1. pair of neutral Rb and Re atoms in vacuum, lowest electronic state identified: scalar-relativistic r²SCAN highest occupied orbital energy (0.35 Å apart) -3.49 eV, highest occupied orbital energy (0.4 Å apart) -4.97 eV, highest occupied orbital energy (0.45 Å apart) -5.95 eV, highest occupied orbital energy (0.5 Å apart) -6.05 eV, highest occupied orbital energy (0.6 Å apart) -5.88 eV, highest occupied orbital energy (0.7 Å apart) -5.76 eV
2. pair of neutral Kr and Nb atoms in vacuum, lowest electronic state identified: scalar-relativistic r²SCAN highest occupied orbital energy (1.3 Å apart) -3.48 eV, highest occupied orbital energy (1.4 Å apart) -3.64 eV, highest occupied orbital energy (1.5 Å apart) -3.61 eV, highest occupied orbital energy (1.6 Å apart) -3.39 eV, highest occupied orbital energy (1.8 Å apart) -3.29 eV, highest occupied orbital energy (2 Å apart) -3.26 eV
3. pair of neutral Rb and Pt atoms in vacuum, lowest electronic state identified: scalar-relativistic r²SCAN highest occupied orbital energy (1.4 Å apart) -3.26 eV, highest occupied orbital energy (1.5 Å apart) -3.33 eV, highest occupied orbital energy (1.6 Å apart) -3.42 eV, highest occupied orbital energy (1.8 Å apart) -3.67 eV, highest occupied orbital energy (2 Å apart) -3.97 eV, highest occupied orbital energy (2.2 Å apart) -4.18 eV
4. pair of neutral B and Cu atoms in vacuum, lowest electronic state identified: scalar-relativistic r²SCAN highest occupied orbital energy (0.35 Å apart) -6.24 eV, highest occupied orbital energy (0.4 Å apart) -6.08 eV, highest occupied orbital energy (0.45 Å apart) -5.94 eV, highest occupied orbital energy (0.5 Å apart) -5.96 eV, highest occupied orbital energy (0.6 Å apart) -5.12 eV, highest occupied orbital energy (0.7 Å apart) -4.68 eV
5. an isolated pair of neutral Ge and Lu atoms, lowest electronic state found: scalar-relativistic r²SCAN highest occupied orbital energy (1.4 Å apart) -4.07 eV, highest occupied orbital energy (1.5 Å apart) -4.12 eV, highest occupied orbital energy (1.6 Å apart) -4.19 eV, highest occupied orbital energy (1.8 Å apart) -4.41 eV, highest occupied orbital energy (2 Å apart) -4.03 eV, highest occupied orbital energy (2.2 Å apart) -4.14 eV
6. an isolated pair of neutral He and N atoms, lowest electronic state found: scalar-relativistic r²SCAN highest occupied orbital energy (0.25 Å apart) -8.70 eV, highest occupied orbital energy (0.3 Å apart) -8.50 eV, highest occupied orbital energy (0.35 Å apart) -8.31 eV, highest occupied orbital energy (0.4 Å apart) -8.12 eV, highest occupied orbital energy (0.45 Å apart) -7.93 eV, highest occupied orbital energy (0.5 Å apart) -7.73 eV
7. pair of neutral Ge and Os atoms in vacuum, lowest electronic state identified: scalar-relativistic r²SCAN highest occupied orbital energy (0.8 Å apart) -4.90 eV, highest occupied orbital energy (0.9 Å apart) -4.90 eV, highest occupied orbital energy (1 Å apart) -4.90 eV, highest occupied orbital energy (1.1 Å apart) -4.86 eV, highest occupied orbital energy (1.2 Å apart) -4.71 eV, highest occupied orbital energy (1.3 Å apart) -4.58 eV
8. pair of neutral Ga and Y atoms in vacuum, lowest electronic state identified: scalar-relativistic r²SCAN highest occupied orbital energy (0.7 Å apart) -3.53 eV, highest occupied orbital energy (0.8 Å apart) -3.21 eV, highest occupied orbital energy (0.9 Å apart) -3.02 eV, highest occupied orbital energy (1 Å apart) -3.79 eV, highest occupied orbital energy (1.1 Å apart) -3.78 eV, highest occupied orbital energy (1.2 Å apart) -3.74 eV
9. pair of neutral P and As atoms in vacuum, lowest electronic state identified: scalar-relativistic r²SCAN highest occupied orbital energy (1.1 Å apart) -4.57 eV, highest occupied orbital energy (1.2 Å apart) -5.13 eV, highest occupied orbital energy (1.3 Å apart) -5.67 eV, highest occupied orbital energy (1.4 Å apart) -6.12 eV, highest occupied orbital energy (1.5 Å apart) -6.48 eV, highest occupied orbital energy (1.6 Å apart) -6.74 eV
10. pair of neutral Ca and Cu atoms in vacuum, lowest electronic state identified: scalar-relativistic r²SCAN highest occupied orbital energy (1.8 Å apart) -3.11 eV, highest occupied orbital energy (2 Å apart) -3.18 eV, highest occupied orbital energy (2.2 Å apart) -3.28 eV
11. an isolated pair of neutral V and Ba atoms, lowest electronic state found: scalar-relativistic r²SCAN highest occupied orbital energy (0.7 Å apart) -3.78 eV, highest occupied orbital energy (0.8 Å apart) -3.38 eV, highest occupied orbital energy (0.9 Å apart) -3.55 eV, highest occupied orbital energy (1 Å apart) -4.15 eV, highest occupied orbital energy (1.1 Å apart) -4.14 eV, highest occupied orbital energy (1.2 Å apart) -3.52 eV
12. pair of neutral B and Nb atoms in vacuum, lowest electronic state identified: scalar-relativistic r²SCAN highest occupied orbital energy (0.9 Å apart) -2.90 eV, highest occupied orbital energy (1 Å apart) -2.98 eV, highest occupied orbital energy (1.1 Å apart) -4.10 eV, highest occupied orbital energy (1.2 Å apart) -4.05 eV, highest occupied orbital energy (1.3 Å apart) -3.99 eV, highest occupied orbital energy (1.4 Å apart) -3.90 eV
13. pair of neutral B and Ni atoms in vacuum, lowest electronic state identified: scalar-relativistic r²SCAN highest occupied orbital energy (1.4 Å apart) -4.77 eV
14. pair of neutral Mg and Si atoms in vacuum, lowest electronic state identified: scalar-relativistic r²SCAN highest occupied orbital energy (0.35 Å apart) -5.23 eV, highest occupied orbital energy (0.4 Å apart) -5.63 eV, highest occupied orbital energy (0.45 Å apart) -6.06 eV, highest occupied orbital energy (0.5 Å apart) -6.33 eV, highest occupied orbital energy (0.6 Å apart) -5.85 eV, highest occupied orbital energy (0.7 Å apart) -5.46 eV
15. pair of neutral B and Lu atoms in vacuum, lowest electronic state identified: scalar-relativistic r²SCAN highest occupied orbital energy (1.6 Å apart) -3.31 eV, highest occupied orbital energy (1.8 Å apart) -3.89 eV, highest occupied orbital energy (2 Å apart) -4.30 eV
16. pair of neutral Br and I atoms in vacuum, lowest electronic state identified: scalar-relativistic r²SCAN highest occupied orbital energy (0.7 Å apart) -3.77 eV, highest occupied orbital energy (0.8 Å apart) -3.77 eV, highest occupied orbital energy (0.9 Å apart) -3.92 eV, highest occupied orbital energy (1 Å apart) -4.11 eV, highest occupied orbital energy (1.1 Å apart) -4.28 eV, highest occupied orbital energy (1.2 Å apart) -4.41 eV